Computed values

According to hybrid DFT (HSE06), the strontium tungsten fluoride SrWF6 (space group P-1) has a calculated direct band gap of 2.35 eV. According to hybrid DFT (HSE06), F12 In2 O1 Zr3 (space group R-3m) has a calculated direct band gap of 4.31 eV and a calculated electronic band gap Eg with SOC included of 4.27 eV. At the hybrid DFT (HSE06) level, B2 H10 In2 N2 O18 P4 (space group P-1) shows a calculated direct band gap of 6.39 eV and a calculated electronic band gap Eg with SOC included of 6.32 eV. At the hybrid DFT (HSE06) level, OsC6N4H8Cl4 (space group P-1) shows a calculated direct band gap of 1.83 eV. At the hybrid DFT (HSE06) level, the calcium uranium sulfide Ca2US4 (space group Pbam) shows a calculated direct band gap of 2.56 eV. At the hybrid DFT (HSE06) level, EuZnGeS4 (space group Fddd) shows a calculated direct band gap of 0.80 eV. In experiments on EuZnGeS4 (orthorhombic, Fdd2), the band gap is 2.26 eV (single crystal). According to hybrid DFT (HSE06), the strontium copper ruthenium oxide Sr2CuRuO6 (space group Cm) has a calculated direct band gap of 1.42 eV. At the hybrid DFT (HSE06) level, RbIn2AcBr6 (space group R3) shows a calculated direct band gap of 4.10 eV, a calculated electronic band gap Eg with SOC included of 3.84 eV and a calculated min. direct gap (incl. SOC) of 4.00 eV. According to r²SCAN+rVV10, the lanthanum gold bromide La7AuBr12 (space group P-1) has a calculated direct band gap of 0.21 eV and a calculated electronic band gap Eg with SOC included of 0.12 eV. At the hybrid DFT (HSE06) level, the strontium cobalt neptunium oxide SrCoNpO5 (space group C2/c) shows a calculated direct band gap of 3.10 eV. At the hybrid DFT (HSE06) level, NaBa2TcH6 (space group Fm-3m) shows a calculated direct band gap of 2.43 eV and a calculated electronic band gap Eg with SOC included of 2.13 eV. According to r²SCAN+rVV10, C4H7NO6 (space group P2_1/c) has a calculated direct band gap of 3.89 eV.